r²SCAN predicts that Sc13Ag13S2O24 (space group P-1) (dopants on nearby sites) has a binding energy Eb of the defect pair (negative for attraction) of -0.203 eV.
HSE06 gives the (001) surface of NbVSi (space group Pnma) (film thickness 7.9 Å) (remark: doubtful: it includes the strain energy of another functional's geometry) a surface energy of 3.10 J/m².
TM predicts that In2S2Se (space group C2/c) (remark: doubtful: it includes the strain energy of another functional's geometry) has an enthalpy of formation of -0.62 eV/atom.
r²SCAN gives Sr4Ca3Zn2 (space group C2/m) an enthalpy of formation of -0.06 eV/atom.